Calculated properties

Q: What does rVV10 give for cotunnite plumbous fluoride (remark: doubtful: it includes the strain energy of another functional's geometry)?
A: The formation energy per atom is -2.53 eV/atom.
Measurements on it find a formation enthalpy of -664 kJ/mol (orthorhombic).

Task: estimate the PET-MAD-S 1.6 (machine-learned potential) result for Pb5S4Se (C2/m).
Answer: formation energy per atom -0.70 eV/atom

Q: What does DFT-PBE give for Cs2InBiBr5Cl (I4mm)?
A: The formation energy per atom is -1.33 eV/atom.

Task: estimate the DFT (LDA) result for Ni3Cd2Sn2 (C2/m) (remark: doubtful: it includes the strain energy of another functional's geometry).
Answer: formation energy per atom -0.03 eV/atom

Task: estimate the DFT-PBEsol result for TaWMoSi6 (Fmm2).
Answer: formation energy per atom -0.50 eV/atom

Q: What does SCAN give for WMoO6 (P4mm)?
A: The formation energy per atom is -2.19 eV/atom.

Q: What does MACE-MPA-0 (machine-learned potential) give for Y2ScAlO6 (R3)?
A: The formation energy per atom is -3.47 eV/atom.

Task: estimate the DFT-PBE result for ScGaIn2O6 (R3).
Answer: formation energy per atom -2.02 eV/atom